hydroxylated α-Al₂O₃(0001) surface with 15.3 bridging OH groups per nm², Al atom (bonded to 3 I, and to 3 O of the surface) of intact adsorbed AlI3, areal coverage of 0.73 per square nanometer by PBEsol ΔSCF on r²SCAN+rVV10 geometries (remark: not checked against measurements) → E_B(Al 2p3/2) − E_B(Al 2p3/2 of Al bonded to 3 I in gas-phase AlI₃) -2.93 eV